Simulation summary

Q: What does RPBE//r2SCAN+rVV10 give for the ligand transfer O* + NbF5 → O-NbF4* + F*, which hands F to a top Si atom (originally bonded to 4 O) on amorphous SiO2 with a free OH coverage of 1.4 per nm² (A = 1.45 nm² per surface cell) (remark: not checked against measurements; a lower path may exist; one patch of a glass that a learned potential made; the site is in a strained three-membered ring; the surface is metastable, as it has a lower form)?
A: The activation barrier (from the adsorbed state) is 0.94 eV, the transition-state energy (relative to the separated reactants) is 1.35 eV, the reverse barrier is 1.39 eV and the overall barrier (largest rise from any state to a later one) is 1.35 eV.